{"compound": "InGaZnO4 in a low-density amorphous state at 5.53 g/cm³", "system": "O atom (of a hydroxyl; neighbours Zn at 1.93 Å (which has 4 O), Ga at 1.96 Å (5 O); H at 0.981 Å; 0.98 Å from the defect) at interstitial H (charge -1; as a hydroxyl; nearest metals Ga at 2.4 Å, Zn at 2.5 Å, Zn at 2.5 Å, Zn at 2.9 Å and Ga at 3.1 Å)", "method": "HSE06 ΔSCF on r2SCAN geometries", "remark": "a learned potential made the glass; it may ionize in a larger cell; metals trap two of the electrons, and in HSE06 such forms are almost never as stable as charge +1; includes a lasting rearrangement of the glass; without the cell's charged background, about 0.2 eV higher per unit of positive charge", "O 1s XPS binding energy shift vs. the mean over O atoms in the defect-free film [eV]": 0.77}